{"formula": "hexagonal WC (10-11)/trigonal CaCd₂P₂ (0001) interface", "xc": "r²SCAN+rVV10", "shortest nearest-neighbor distance across the interface [Å]": 2.59, "interface dipole Δ [eV]": 0.943}
{"formula": "hexagonal C (0001)/chalcopyrite CaGeN₂ (100) interface, lattice match 2", "xc": "r²SCAN+rVV10", "shortest nearest-neighbor distance across the interface [Å]": 2.81, "interface dipole Δ [eV]": -0.850}
{"formula": "rhombohedral Bi₃Se₄ (0001)/ilmenite-type CaSnO₃ (0001) interface", "xc": "r²SCAN+rVV10", "shortest nearest-neighbor distance across the interface [Å]": 3.01, "interface dipole Δ [eV]": 0.506}
{"formula": "cubic TiC (100)/wurtz-stannite Cu₂HgSiS₄ (010) interface", "xc": "r²SCAN+rVV10", "shortest nearest-neighbor distance across the interface [Å]": 1.89, "interface dipole Δ [eV]": -0.620}
{"formula": "orthorhombic SrNbO₃ (010)/orthorhombic PbZrO₃ (001) interface", "xc": "r²SCAN+rVV10", "shortest nearest-neighbor distance across the interface [Å]": 2.07, "interface dipole Δ [eV]": -0.257}
{"formula": "cubic YB₁₂ (100)/HfO₂ (010) (Pbca) interface", "xc": "r²SCAN+rVV10", "shortest nearest-neighbor distance across the interface [Å]": 1.43, "interface dipole Δ [eV]": 0.371}
{"formula": "hexagonal SrAg₅ (11-21)/rhombohedral RhF₃ (01-12) interface", "xc": "r²SCAN+rVV10", "shortest nearest-neighbor distance across the interface [Å]": 2.31, "interface dipole Δ [eV]": -4.31}
{"formula": "cubic TiC (100)/cubic YN (100) interface", "xc": "r²SCAN+rVV10", "shortest nearest-neighbor distance across the interface [Å]": 2.72, "interface dipole Δ [eV]": 1.17}
{"formula": "α2-Ti₃Al (0001)/Ruddlesden-Popper Ba₂ZrS₄ (001) interface", "xc": "r²SCAN+rVV10", "shortest nearest-neighbor distance across the interface [Å]": 2.35, "interface dipole Δ [eV]": 2.06}
{"formula": "fcc Pd (100)/monoclinic Lu₂SiO₅ (11-1) interface", "xc": "r²SCAN+rVV10", "shortest nearest-neighbor distance across the interface [Å]": 2.07, "interface dipole Δ [eV]": 1.18}
{"formula": "cubic Pd₃Sn (100)/orthorhombic PdP₂O₆ (210) interface", "xc": "r²SCAN+rVV10", "shortest nearest-neighbor distance across the interface [Å]": 2.31, "interface dipole Δ [eV]": -2.37}
{"formula": "Fm-3m NbN(100) on Pm-3m LaAlO3(110)", "xc": "r²SCAN+rVV10", "shortest nearest-neighbor distance across the interface [Å]": 2.05, "interface dipole Δ [eV]": -0.195}